Simulation summary

Task: estimate the PBEsol result for a (100) film of Nb₂C (niobium carbide) (thickness ~11 Å, W replacing the outermost Nb atoms).
Answer: N(E) within ~0.2 eV of EF 0.603 states/eV per atom

Q: What does HSE06@PBE give for the (11-20) surface plane of wurtzite AlN (4.7 Å thick film)?
A: The electron affinity (EA) is 2.98 eV.
In experiments on AlN (wurtzite, P63mc), the electron affinity is 1.9 eV (298 K).